Calculated properties

Crystal; Case; Theory; Remark; Solute binding energy at the most stable site relative to an interstitial site in bulk Cu, negative if bound [eV]
N at the Σ7 (321)[-111] symmetric tilt grain boundary in fcc Cu; one solute atom per 0.96 nm²; RPBE; the same calculation in r2SCAN missed its lab check; -0.46